Calculated properties

Q: What does PET-MAD-S 1.6 (machine-learned potential) give for C2NbV in P4/mmm?
A: The bulk modulus is 253 GPa.

Task: estimate the PBEsol result for ordered Cd0.5Hg0.5Te in P-4m2.
Answer: bulk modulus 42 GPa

Q: What does PET-OMat-S (machine-learned potential) give for GeHfSi3W3 in Pm?
A: The bulk modulus is 196 GPa.

Task: estimate the PBEsol result for NaGaSe2 in I4/mcm.
Answer: bulk modulus 31 GPa